Simulation summary

formula, symmetry, system, functional, remark, result
trigonal FePdF₄, "P-3, no. 147", -, r2SCAN+U, the magnetic order is undecided, largest site-resolved magnetic moment 4.08 μ_B; μ_0M_s 0.26 T; absolute spin polarisation at the Fermi level 9 %; FM stabilisation energy against the most favourable competing order -84 meV per magnetic atom
orthorhombic SnTeO₄, "Cmcm, no. 63", -, r2SCAN+rVV10, -, ΔHf -1.43 eV/atom
tetragonal ReFePt₂, "I4/mmm, no. 139", "double counting: fixed, kelvin: 600", r2SCAN+DMFT at 600 K with a fixed double counting, -, "spectral weight on magnetic ions normalised to the total at the poorer edge of the DMFT energy gap, assigned 0 if there is no gap or a broad band sets it 0.00 %"
BaGa5Si3, Pmm2, -, r2SCAN, -, calculated electronic band gap 0.00 eV